DFT results

Compound, Symmetry, Theory, Remark, "E − E(P3m1 order, 33% unlike pairs) [meV atom⁻¹]"
LiGeBiSe3, Cm, r2SCAN+rVV10+SOC, doubtful: it includes the strain energy of another functional's geometry, 8.781
RuCoFeGe, R3m, HSE06 hybrid DFT, doubtful: it includes the strain energy of another functional's geometry, -5.690